amorphous HfO2 between TiN(001) electrodes with 5.2 more O per nm², Ti atom (bonded to 5 N at 1.96 to 2.13 Å and 1 O at 2.24 Å; bonded to the added O; 2.0 Å into the electrode from the electrode's outer plane) at O on N's site (4.3 Å into the electrode from the electrode's outer plane) in a stack
functional: PBEsol ΔSCF on r2SCAN geometries
remark: atoms' shifts narrowly missed their lab check; one small model of the interface; the stack has a lower, rebuilt form
Ti 2p core-level shift relative to the same atom in the defect-free structure: 0.13 eV
contribution of initial-state effects to the titanium 2p XPS shift compared with the same atom without the defect: 0.16 eV
contribution of final-state screening to the titanium 2p XPS shift compared with the same atom without the defect: -0.03 eV

anatase TiO2 (space group I41/amd), vacancy of Ti next to interstitial H, charge -3, atom: Ti with 6 O at 1.81 to 2.17 Å, 2.9 Å from the defect
functional: PBEsol ΔSCF on r2SCAN geometries
remark: such values missed their lab check, which had only other elements
Ti 2p XPS chemical shift relative to the defect-free host: -0.61 eV